We ran r2SCAN+rVV10 on 1L-MgAl2S4/1L-HfS3 and found that its binding energy is 14.4 meV/Å², its spacing is 3.44 Å and its interface dipole is -0.00765 eV.

When 1L-PtSTe/1L-GeS is calculated with r2SCAN+rVV10, the binding energy is 18.5 meV/Å², the spacing is 3.41 Å and the interface dipole is -0.0899 eV.